bare ruthenium(0001), tricarbonyl(trimethylenemethane)ruthenium adsorbed on a full inhibitor layer of benzenethiol (bound by PhSH → C6H5* + S* + ½ H2; 1.9 per nm²), less one molecule per cell,, 1.57 nm² cell; transition-state theory on optB88-vdW//r2SCAN+rVV10 (remark: not checked against measurements; with estimated vibrations); Arrhenius E_a for molecular desorption at 250 °C 3.13 eV; 150 °C rate constant for desorption as the intact molecule, as log10(k/s⁻¹) -19.1; 250 °C rate constant for desorption as the intact molecule, as log10(k/s⁻¹) -11.9; 350 °C rate constant for desorption as the intact molecule, as log10(k/s⁻¹) -7.1
SiO2 (amorphous, dried, strained exposed Si, 1.4 free OH/nm²), (tert-butyl)phosphine adsorbed, 1.45 nm² cell; transition-state theory on rev-vdW-DF2//r2SCAN+rVV10 (remark: not checked against measurements; one patch of a glass that a learned potential made; the slab has a lower form); Arrhenius E_a for molecular desorption at 250 °C 1.04 eV; 150 °C rate constant for desorption as the intact molecule, as log10(k/s⁻¹) 5.0; 250 °C rate constant for desorption as the intact molecule, as log10(k/s⁻¹) 7.4; 350 °C rate constant for desorption as the intact molecule, as log10(k/s⁻¹) 9.0; 450 °C rate constant for desorption as the intact molecule, as log10(k/s⁻¹) 10.1
bare tungsten(110), (cyclopentadienyl)tris(dimethylamido)hafnium adsorbed on a full inhibitor layer of diethyl sulfide (bound by Et2S → C2H5S* + C2H5*; 2.7 per nm²), less one molecule per cell,, 1.48 nm² cell; transition-state theory on optB88-vdW//r2SCAN+rVV10 (remark: not checked against measurements; the inhibitors move aside, over an unknown barrier; with estimated vibrations); Arrhenius E_a for molecular desorption at 250 °C 1.27 eV; 150 °C rate constant for desorption as the intact molecule, as log10(k/s⁻¹) 8.9; 250 °C rate constant for desorption as the intact molecule, as log10(k/s⁻¹) 11.8
bare molybdenum(110), tricarbonyl(trimethylenemethane)ruthenium adsorbed, 1.12 nm² cell; transition-state theory on rev-vdW-DF2//r2SCAN+rVV10 (remark: this method missed its lab check on desorption; the adsorbed molecule has a nearly broken bond); Arrhenius E_a for molecular desorption at 250 °C 5.29 eV; 150 °C rate constant for desorption as the intact molecule, as log10(k/s⁻¹) -42.7; 250 °C rate constant for desorption as the intact molecule, as log10(k/s⁻¹) -30.7; 350 °C rate constant for desorption as the intact molecule, as log10(k/s⁻¹) -22.5; 450 °C rate constant for desorption as the intact molecule, as log10(k/s⁻¹) -16.6